{"compound": "SrCaGe", "space_group": "P31m", "system": "Ba-for-Sr substitution, 1 out of 9", "method": "DFT (r2SCAN)", "energy of substitution [eV]": 0.1}